First-principles data

| compound | symmetry | method | remark | energy of mixing ΔE$_{mix}$ (reference states: CaTaNO$_{2}$ and ZnTaNO$_{2}$, both in space group I4/mcm) [meV atom⁻¹] |
|---|---|---|---|---|
| CaZnTa$_{2}$N$_{2}$O$_{4}$ | I$\bar{4}$2m | MACE-MPA-0+D3(BJ) (machine-learned potential) | - | -3.375 |
| CaZn$_{3}$Ta$_{4}$N$_{4}$O$_{8}$ | P$\bar{4}$2m | DFT-LDA | doubtful: it includes the strain energy of another functional's geometry | 0.391 |